First-principles data

When Al4SiC4 (hexagonal, P63mc) is measured, the density is 3.03 g/cm³. When Al4SiC4 in Pnma is calculated with r2SCAN meta-GGA, the crystal density is 3.05 g/cc, the ΔE vs. competing phases is 33 meV/atom and the atomization energy per atom is 5.71 eV atom⁻¹.
We ran r2SCAN meta-GGA on TbRe2SiC in Cmcm and found that its crystal density is 12.23 g/cc, its ΔE vs. competing phases is -34 meV/atom and its electronic density of states at the Fermi level N(E_F) is 0.43 per eV per atom.
When CsNbN2 in Fd-3m is calculated with r2SCAN meta-GGA, the crystal density is 4.79 g/cc, the ΔE vs. competing phases is 9 meV/atom and the atomization energy per atom is 5.18 eV atom⁻¹.
We ran r2SCAN meta-GGA on Th2Ru in I4/mcm and found that its crystal density is 12.29 g/cc, its ΔE vs. competing phases is 104 meV/atom, its atomization energy per atom is 6.40 eV atom⁻¹ and its electronic density of states at the Fermi level N(E_F) is 0.90 per eV per atom.
When K2Sn(SO4)2 in R-3m is calculated with r2SCAN meta-GGA, the crystal density is 3.61 g/cc, the ΔE vs. competing phases is 38 meV/atom and the atomization energy per atom is 4.36 eV atom⁻¹.
When Sc3Ni3Al in Cmcm is calculated with r2SCAN meta-GGA, the crystal density is 4.96 g/cc, the ΔE vs. competing phases is 29 meV/atom, the atomization energy per atom is 4.76 eV atom⁻¹ and the electronic density of states at the Fermi level N(E_F) is 0.57 per eV per atom.
When Al15RhW8O48 in P312 is calculated with HSE06 hybrid DFT, the crystal density is 6.80 g/cc and the ΔE vs. competing phases is 74 meV/atom.
We ran r2SCAN meta-GGA on Tm3Ir2Cd in P4/mmm and found that its crystal density is 13.34 g/cc, its ΔE vs. competing phases is 3 meV/atom and its electronic density of states at the Fermi level N(E_F) is 0.52 per eV per atom.
Experimentally, CsPrZnTe3 (Cmcm) has a density of 5.379 g/cm³ (orthorhombic, 153 K, calculated from X-ray cell). We ran r2SCAN meta-GGA on CsPrZnTe3 in Cmcm and found that its crystal density is 5.12 g/cc and its ΔE vs. competing phases is -5 meV/atom.
We ran r2SCAN meta-GGA on ZrTa2C2 in R-3m and found that its crystal density is 11.75 g/cc, its ΔE vs. competing phases is -9 meV/atom, its atomization energy per atom is 8.16 eV atom⁻¹ and its electronic density of states at the Fermi level N(E_F) is 0.19 per eV per atom.
When Ta2Cu in P4/nmm is calculated with r2SCAN meta-GGA, the crystal density is 14.75 g/cc, the ΔE vs. competing phases is 35 meV/atom, the atomization energy per atom is 6.57 eV atom⁻¹ and the electronic density of states at the Fermi level N(E_F) is 0.58 per eV per atom.
When CoAl6 in C2/c is calculated with r2SCAN meta-GGA, the crystal density is 3.56 g/cc, the ΔE vs. competing phases is 54 meV/atom, the atomization energy per atom is 3.92 eV atom⁻¹ and the electronic density of states at the Fermi level N(E_F) is 0.35 per eV per atom.
When vanadyl arsenate in P2_1/c is calculated with r2SCAN meta-GGA, the crystal density is 4.01 g/cc, the ΔE vs. competing phases is 6 meV/atom and the atomization energy per atom is 4.93 eV atom⁻¹.
We ran r2SCAN meta-GGA on NpNiGa5 in P4/mmm and found that its crystal density is 8.85 g/cc, its ΔE vs. competing phases is -1 meV/atom, its atomization energy per atom is 3.75 eV atom⁻¹ and its electronic density of states at the Fermi level N(E_F) is 0.33 per eV per atom.
We ran r2SCAN meta-GGA on Sr3Pd4In4 in I-43m and found that its crystal density is 6.80 g/cc, its ΔE vs. competing phases is 56 meV/atom, its atomization energy per atom is 3.51 eV atom⁻¹ and its electronic density of states at the Fermi level N(E_F) is 0.26 per eV per atom.
When Nb2Ge in Pnma is calculated with r2SCAN meta-GGA, the crystal density is 8.36 g/cc, the ΔE vs. competing phases is -16 meV/atom, the atomization energy per atom is 6.09 eV atom⁻¹ and the electronic density of states at the Fermi level N(E_F) is 0.37 per eV per atom.
When Nb4GaSnC2 in P-6m2 is calculated with r2SCAN meta-GGA, the crystal density is 8.00 g/cc, the ΔE vs. competing phases is 9 meV/atom, the atomization energy per atom is 6.42 eV atom⁻¹ and the electronic density of states at the Fermi level N(E_F) is 0.45 per eV per atom.
We ran r2SCAN meta-GGA on Fe3B2 in P4/mbm and found that its crystal density is 7.12 g/cc, its ΔE vs. competing phases is -4 meV/atom, its atomization energy per atom is 5.52 eV atom⁻¹ and its electronic density of states at the Fermi level N(E_F) is 0.43 per eV per atom.
We ran r2SCAN+rVV10 on PbSi3 in P-4m2 and found that its crystal density is 5.01 g/cc, its ΔE vs. competing phases is 295 meV/atom, its atomization energy per atom is 4.09 eV atom⁻¹ and its electronic density of states at the Fermi level N(E_F) is 0.04 per eV per atom.
We ran r2SCAN meta-GGA on VMo4Si3 in I4/mcm and found that its crystal density is 7.76 g/cc, its ΔE vs. competing phases is -25 meV/atom, its atomization energy per atom is 5.62 eV atom⁻¹ and its electronic density of states at the Fermi level N(E_F) is 0.54 per eV per atom.
When Ba2Lu2O5 in Ima2 is calculated with r2SCAN meta-GGA, the crystal density is 7.31 g/cc, the ΔE vs. competing phases is 36 meV/atom and the atomization energy per atom is 6.36 eV atom⁻¹.
When Ba3Al2Si3 in Cmcm is calculated with r2SCAN meta-GGA, the crystal density is 4.04 g/cc, the ΔE vs. competing phases is 54 meV/atom, the atomization energy per atom is 3.84 eV atom⁻¹ and the electronic density of states at the Fermi level N(E_F) is 0.20 per eV per atom.
We ran r2SCAN+rVV10 on Pb3Bi2Te6 in R-3m and found that its crystal density is 7.86 g/cc, its ΔE vs. competing phases is 3 meV/atom and its atomization energy per atom is 3.04 eV atom⁻¹.
When LiScGeO4 in Pnma is calculated with r2SCAN meta-GGA, the crystal density is 3.95 g/cc, the ΔE vs. competing phases is 5 meV/atom and the atomization energy per atom is 5.67 eV atom⁻¹.
We ran r2SCAN meta-GGA on Li5Cu2Ge2 in P-3m1 and found that its crystal density is 4.11 g/cc, its ΔE vs. competing phases is -5 meV/atom, its atomization energy per atom is 2.92 eV atom⁻¹ and its electronic density of states at the Fermi level N(E_F) is 0.13 per eV per atom.
In experiments on LiMnO2 (orthorhombic, Pmmn), the density is 4.2 g/cm³. When monoclinic lithium manganese(III) oxide in C2/m is calculated with r2SCAN meta-GGA, the crystal density is 4.26 g/cc, the ΔE vs. competing phases is 16 meV/atom and the atomization energy per atom is 4.81 eV atom⁻¹.
When Ba2SnSb3 in Pm is calculated with r2SCAN+rVV10, the crystal density is 5.97 g/cc, the ΔE vs. competing phases is 68 meV/atom, the atomization energy per atom is 3.53 eV atom⁻¹ and the electronic density of states at the Fermi level N(E_F) is 0.40 per eV per atom.
We ran r2SCAN meta-GGA on Cd2ScSbO6 in P2_1/c and found that its crystal density is 6.79 g/cc, its ΔE vs. competing phases is -20 meV/atom and its atomization energy per atom is 4.66 eV atom⁻¹.
We ran DFT (PBEsol) on TaNbW in Fmm2 and found that its crystal density is 15.05 g/cc, its ΔE vs. competing phases is 37 meV/atom and its electronic density of states at the Fermi level N(E_F) is 0.96 per eV per atom.
When PrCoSbH in P4/nmm is calculated with r2SCAN meta-GGA, the crystal density is 7.66 g/cc, the ΔE vs. competing phases is 118 meV/atom and the electronic density of states at the Fermi level N(E_F) is 0.34 per eV per atom.
When calcium thiogallate in Imma is calculated with r2SCAN meta-GGA, the crystal density is 3.47 g/cc, the ΔE vs. competing phases is 229 meV/atom and the atomization energy per atom is 3.87 eV atom⁻¹.
We ran r2SCAN meta-GGA on TiCoP in Pnma and found that its crystal density is 6.36 g/cc, its ΔE vs. competing phases is -153 meV/atom, its atomization energy per atom is 5.40 eV atom⁻¹ and its electronic density of states at the Fermi level N(E_F) is 0.17 per eV per atom.